Q: What does scalar-relativistic CCSD(T) give for an isolated pair of neutral As and Bi atoms (lowest electronic state found, relative to the separate atoms) (remark: not checked against measurements; lacks spin-orbit coupling, which matters here)?
A: The interaction energy (1.8 Å apart) is 4.532 eV, the interaction energy (2 Å apart) is -0.519 eV and the interaction energy (2.2 Å apart) is -2.430 eV.